Computed values

Within DFT-PBEsol, La1 Sn1 Zr2 (space group Cmcm) is found to have a volume per atom of 26.6 Å3/atom.